Simulation summary

| Formula | Case | Functional | Remark | Result |
|---|---|---|---|---|
| wurtzite Al₀.₆₇Sc₀.₃₃N(0001) capacitor with short-circuited Mo(110) electrodes | 8 cation planes thick, ordered alloy with zigzag chains of the rarer cation, bcc Mo strained to fit the film, abrupt single-domain model, with Hf in place of all the outermost cations at its top interface, polarized away from the top interface | RPBE on r2SCAN+rVV10 geometries | not checked against measurements | out-of-plane internal field E_int in the film (positive if parallel to the polarization) 2.6 MV/cm |
| a shorted capacitor of wurtzite Zn0.67Mg0.33O (0001) between Ti-ended TiB2(0001) electrodes | 8 cation planes thick, ordered alloy with zigzag chains of the rarer cation, AlB2-type TiB2 strained to fit the film, single domain | RPBE on r2SCAN+rVV10 geometries | not checked against measurements; the electrode is strained by up to 7.3%; an interface reacted; carriers spilled into the film in r2SCAN+rVV10, so barriers and fields reflect a pinned band edge, not the interface | out-of-plane internal field E_int in the film (positive if parallel to the polarization) 8.4 MV/cm |
| capacitor at V = 0 (film: wurtzite Al₀.₈₆B₀.₁₄N (0001), both electrodes: NbN (111) with Nb termination) | single-domain film of 8 cation layers, zigzag-chain ordering of the minority cation, NaCl-type NbN coherently strained to the film | LDA on r2SCAN+rVV10 geometries | not checked against measurements; an electrode reconstructed; an interface reacted | out-of-plane internal field E_int in the film (positive if parallel to the polarization) 2.3 MV/cm |
| orthorhombic (Pca2_1) Hf₀.₅Zr₀.₅O₂(001) ferroelectric capacitor with N-terminated HfN(111) electrodes at zero bias | t_FE = 8 cation layers, ordered cations, B1-HfN strained to the FE lattice, abrupt monodomain model, P vs. cubic fluorite | LDA on r2SCAN+rVV10 geometries | not checked against measurements; the electrode is strained by up to 5.3%; an electrode reconstructed; sensitive to spin | out-of-plane internal field E_int in the film (positive if parallel to the polarization) -3.4 MV/cm |
| orthorhombic (Pca2_1) HfO₂(001) ferroelectric capacitor with Ti-terminated TiN(111) electrodes at zero bias | 8 cation planes thick, rock-salt TiN strained to fit the film, abrupt single-domain model, polarization counted from cubic fluorite, with 1/2 O added for each outermost cation at its top interface, polarized toward the top interface | r2SCAN+rVV10 | not checked against measurements | out-of-plane internal field E_int in the film (positive if parallel to the polarization) -1.2 MV/cm |
| shorted capacitor of wurtzite Al0.67Sc0.33N (0001) on Ti-ended TiN(111) and under W(110) | 8 cation planes thick, ordered alloy with zigzag chains of the rarer cation, rock-salt TiN and bcc W strained to fit the film, abrupt single-domain model, polarized away from the top interface | RPBE on r2SCAN+rVV10 geometries | not checked against measurements; the bottom electrode is strained by up to 5.6% | out-of-plane internal field E_int in the film (positive if parallel to the polarization) 4.2 MV/cm |
| polar Pca2_1 Hf₀.₅Zr₀.₅O₂(001) slab between the (110) faces of two tungsten electrodes shorted together | 8 cation planes thick, ordered alloy, bcc W strained to fit the film, single domain, polarization counted from cubic fluorite, with Si in place of all the outermost cations at its top interface, polarized toward the top interface | PBEsol on r2SCAN+rVV10 geometries | not checked against measurements | out-of-plane internal field E_int in the film (positive if parallel to the polarization) -0.6 MV/cm |
| a shorted capacitor of tetragonal (P4mm) PbZr0.5Ti0.5O3 (001) between Ir(001) electrodes | 17 cation planes thick, ending in PbO, ordered alloy, fcc Ir strained to fit the film, abrupt single-domain model | LDA on r2SCAN+rVV10 geometries | not checked against measurements | out-of-plane internal field E_int in the film (positive if parallel to the polarization) 0.1 MV/cm |
| wurtzite Al₀.₆₇Sc₀.₃₃N(0001) capacitor with short-circuited Pt(111) electrodes | 8 cation planes, ordered alloy with zigzag minority-cation chains, fcc Pt in-plane strained to the film, abrupt interfaces and one domain, metal atoms of the top electrode's first plane replaced by Ru, polarization pointing into the film from the top interface | r2SCAN+rVV10 | not checked against measurements; an electrode reconstructed | out-of-plane internal field E_int in the film (positive if parallel to the polarization) 3.6 MV/cm |
| a shorted capacitor of polar (Pca21) Hf0.5Zr0.5O2 (001) between Ag(110) electrodes | 8 cation planes thick, ordered alloy, fcc Ag strained to fit the film, abrupt single-domain model, polarization counted from cubic fluorite | TASK on r2SCAN+rVV10 geometries | not checked against measurements; the electrode is strained by up to 6.8%; an electrode reconstructed | out-of-plane internal field E_int in the film (positive if parallel to the polarization) -2.9 MV/cm |
| orthorhombic (Pca2_1) Hf₀.₅Zr₀.₅O₂(001) ferroelectric capacitor with Ti-terminated TiN(111) electrodes at zero bias | 8 cation planes thick, ordered alloy, rock-salt TiN strained to fit the film, single domain, polarization counted from cubic fluorite, with Al in place of all the outermost cations and 1/2 O removed for each outermost cation at its top interface, polarized toward the top interface | PBEsol on r2SCAN+rVV10 geometries | not checked against measurements; an interface reacted | out-of-plane internal field E_int in the film (positive if parallel to the polarization) -1.5 MV/cm |
| a shorted capacitor of wurtzite Al0.86B0.14N (0001) between Si-ended NiSi2(111) electrodes | 8 cation planes thick, ordered alloy with zigzag chains of the rarer cation, fluorite-type NiSi2 strained to fit the film, abrupt single-domain model | PBEsol on r2SCAN+rVV10 geometries | not checked against measurements; the electrode is strained by up to 5.8%; an electrode reconstructed | out-of-plane internal field E_int in the film (positive if parallel to the polarization) 3.6 MV/cm |
| MFM capacitor at 0 V (ferroelectric: Pca21 HfO₂ (001), both electrodes: Si-terminated CoSi₂ (001)) | 8 cation planes in the film, lattice mismatch taken up by straining the CaF2-type CoSi₂, sharp-interface monodomain model, polarization relative to the cubic fluorite parent | r2SCAN+rVV10 | not checked against measurements; the electrode is strained by up to 5.6% | out-of-plane internal field E_int in the film (positive if parallel to the polarization) -0.2 MV/cm |
| a shorted capacitor of polar (Pca21) ZrO2 (001) between Ti-ended TiN(111) electrodes | 8 cation planes thick, rock-salt TiN strained to fit the film, abrupt single-domain model, polarization counted from cubic fluorite, with 1 O removed for each outermost cation at its top interface, polarized toward the top interface | TASK on r2SCAN+rVV10 geometries | not checked against measurements; a band edge is near the Fermi level in r2SCAN+rVV10, so carriers may spill into the film; the film became distorted at an interface | out-of-plane internal field E_int in the film (positive if parallel to the polarization) -5.9 MV/cm |
| polar Pca2_1 ZrO₂(001) slab between the (110) faces of two tungsten electrodes shorted together | 8 cation planes thick, bcc W strained to fit the film, abrupt single-domain model, polarization counted from cubic fluorite, with 1/2 O removed and 1/2 F added for each outermost cation at its top interface, polarized away from the top interface | TASK on r2SCAN+rVV10 geometries | not checked against measurements | out-of-plane internal field E_int in the film (positive if parallel to the polarization) 3.1 MV/cm |
| shorted capacitor of polar (Pca21) Hf0.5Zr0.5O2 (001) on Ti-ended TiN(111) and under Al(111) | 8 cation planes thick, ordered alloy, rock-salt TiN and fcc Al strained to fit the film, abrupt single-domain model, polarization counted from cubic fluorite, polarized away from the top interface | TASK on r2SCAN+rVV10 geometries | not checked against measurements; the top electrode is strained by up to 6.9%; an electrode reconstructed; the film became distorted at an interface | out-of-plane internal field E_int in the film (positive if parallel to the polarization) -5.8 MV/cm |
| shorted capacitor of tetragonal (P4mm) BaTiO3 (001) between Ru(0001) electrodes | 11 cation planes thick, ending in BaO, hcp Ru strained to fit the film, single domain | r2SCAN+rVV10 | not checked against measurements; an interface reacted | out-of-plane internal field E_int in the film (positive if parallel to the polarization) 0.9 MV/cm |
| a shorted capacitor of monoclinic (P21/c) ZrO2 (001) between Ta-ended TaN(111) electrodes | 8 cation planes thick, clamped to the polar phase's lattice, twofold axis a along the polar phase's long axis, rock-salt TaN strained to fit the film, abrupt single-domain model | LDA on r2SCAN+rVV10 geometries | not checked against measurements; a band edge may be pinned at the Fermi level | magnitude of the normal component of the electric field within the film 0.0 MV/cm |
| MFM capacitor at 0 V (ferroelectric: Pca21 Hf₀.₅Zr₀.₅O₂ (001), both electrodes: Si-terminated CoSi₂ (001)) | 8 cation planes thick, ordered alloy, fluorite-type CoSi2 strained to fit the film, abrupt single-domain model, polarization counted from cubic fluorite, with 1/2 O added for each outermost cation at its top interface, polarized away from the top interface | r2SCAN+rVV10 | not checked against measurements; the electrode is strained by up to 5.1% | out-of-plane internal field E_int in the film (positive if parallel to the polarization) -4.9 MV/cm |
| wurtzite Al₀.₈₆Sc₀.₁₄N(0001) capacitor with short-circuited Ir(111) electrodes | 8-cation-layer monodomain film, zigzag-chain ordering of the minority cation, abrupt interfaces, face-centered cubic iridium strained to match | r2SCAN+rVV10 | not checked against measurements | out-of-plane internal field E_int in the film (positive if parallel to the polarization) 1.7 MV/cm |
| slab of Pca2_1 Hf₀.₅Zr₀.₅O₂(111) in contact on both sides with the (111) surface of short-circuited rhodium electrodes | 6 cation planes thick, ordered alloy, fcc Rh strained to fit the film, abrupt single-domain model, polarization counted from cubic fluorite, with 1 O added for each outermost cation at its top interface, polarized toward the top interface | PBEsol on r2SCAN+rVV10 geometries | not checked against measurements | out-of-plane internal field E_int in the film (positive if parallel to the polarization) 4.6 MV/cm |
| short-circuited WN(0001)/Zn₀.₆₇Mg₀.₃₃O(0001)/WN(0001) capacitor with a wurtzite film and N-terminated electrodes | 8 cation layers thick, ordered alloy with zigzag minority-cation chains, NiAs-type WN strained to match the film, abrupt interfaces, single domain | PBEsol on r2SCAN+rVV10 geometries | not checked against measurements; an electrode reconstructed; carriers spilled into the film in r2SCAN+rVV10, so barriers and fields reflect a pinned band edge, not the interface | out-of-plane internal field E_int in the film (positive if parallel to the polarization) -2.9 MV/cm |
| orthorhombic (Pca2_1) Hf₀.₅Zr₀.₅O₂(001) ferroelectric capacitor with C-terminated TaC(111) electrodes at zero bias | 8 cation planes thick, ordered alloy, rock-salt TaC strained to fit the film, single domain, polarization counted from cubic fluorite | r2SCAN+rVV10 | not checked against measurements; an electrode reconstructed; an interface reacted | out-of-plane internal field E_int in the film (positive if parallel to the polarization) 3.1 MV/cm |